Calculations on the etch step Cl2(g) → Cl (on 1 In and 1 O) + Cl (on 2 In), with the surface's In-O parted (Cl2 breaking its Cl-Cl bond) on pristine bixbyite In₂O₃(111) (A_cell = 1.78 nm²) with r2SCAN+rVV10 yield an E_HOMO − E_vac of the slab before reaction of -6.52 eV, an E_LUMO (slab, before reaction, vs. vacuum) of -5.13 eV and an out-of-plane dipole change per cell at the transition state (relative to the surface before reaction, positive outwards) of -0.20 e Å.
With PW6B95-D3(BJ)//ωB97X-D3(BJ), we obtain for the gas-phase ligand exchange Ni(Me-amd)2 + AlH3 → NiH(Me-amd) + AlH2(Me-amd) (Me-amd: N,N'-dimethylacetamidinate) (remark: not checked against measurements; spin-contaminated) an enthalpy change at 298 K from the separated reactants to the singlet activated complex of step 1 of 2 of -141.7 kJ mol⁻¹.